Calculated properties

At the RPBE level, Ru self-diffusion along the (101̄1)[12̄10] STGB in hcp Ru (remark: the same calculation in r2SCAN missed its lab check) shows an energy of formation of a Ru vacancy of 1.87 eV and a self-interstitial formation energy E_f^SIA of Ru of 5.16 eV.
According to r2SCAN, Ru self-diffusion along the coincidence interface of Ru(0001) with N-terminated wurtzite AlN(000-1) (commensurate 4:3 interface supercell, rotated 30°, AlN strained 0.5%/0.5%) (remark: this method missed its lab check; an idealized interface) has an energy of formation of a Ru vacancy of 1.01 eV and a self-interstitial formation energy E_f^SIA of Ru of 5.24 eV.